DFT results

SiO2(101) (α-cristobalite, 4.9 single silanols/nm²), band of the twist of CH2 bonded to C and Si (mixed with the rock of CH3 bonded to C; the higher in wavenumber of 2 such; one mode per cell) at the reacting site after the step O-H* + Si(nPr)(OMe)3 → O-Si(nPr)(OMe)2* + MeOH, 1.6 nm² cell by r²SCAN+rVV10 (remark: not checked against measurements; the product may have lower forms) -> out-of-plane IR intensity per cell 0.1 km/mol
Si(100)-(2×1), with one H on each dimer atom, band of the rock of CH2 bonded to C and Si (mixed with the rock of CH2 bonded to two C; one mode per cell) at the reacting site after the step Si-H* + Si(nPr)Cl3 → Si-Si(nPr)Cl2* + HCl, 1.2 nm² cell by rev-vdW-DF2 (remark: not checked against measurements; the product may have lower forms) -> out-of-plane IR intensity per cell 10 km/mol